In3GaAs3Bi (P4/mmm) by LDA -> ΔEf 0.04 eV per atom
Ni2TiZrSi2 (R3m) by PBEsol -> hole effective mass (harmonic mean over directions) 1.019 m_0